Compound & Symmetry & System & Functional & Result \\
\hline
vanadium(IV) oxide & - & thin (001)-oriented layer, thickness of about 7 Å, with substitution of the outermost V by Ti & DFT (PBE) & average nearest-neighbor distance 1.852 Å; geometric thickness (center to center of the outermost atoms) 5.726 Å; shortest interatomic distance between a substituted site and the remainder of the film 1.806 Å \\
HgCdSeTe & Pmm2 & - & DFT (r2SCAN) & calculated HOMO-LUMO energy gap ΔE$_{HL}$ 0.086 eV \\